Formula, Case, Theory, Remark, Shortest Hf-O bond distance [Å], Largest bond length d(Hf–O) [Å], Bond length between surface Hf and adsorbate N [Å]
clean monoclinic HfO2(-111) surface, "surface Hf atom (bonded to 6 O, and to N of the adsorbate; 0.9 Å below the adsorbate-free surface's top heavy atom) beside the adsorbed product of the step SiH2(NEt2)2 → SiH2(NEt2)* + NEt2*, adsorption density 0.76 nm⁻²", r2SCAN+rVV10, the product may have lower forms, 2.04, 2.26, 2.52